Calculated properties

Crystal	System	Functional	Remark	Infrared intensity (per cell, field normal to the surface) [km/mol]
α-cristobalite SiO2(101) with 4.9 single silanols per nm²	band of the bend of OH bonded to Si (mixed with the torsion of OH bonded to Si; the lower in wavenumber of 2 such; one mode per cell) at the reacting site after the step O-HfI3* + NH3 → O-HfI2(NH2)* + HI (earlier: HfI4 binds at O-H and loses I as HI), 1.6 nm² cell	GGA-PBEsol	not checked against measurements; another conformer than in r2SCAN+rVV10; the product may have lower forms	80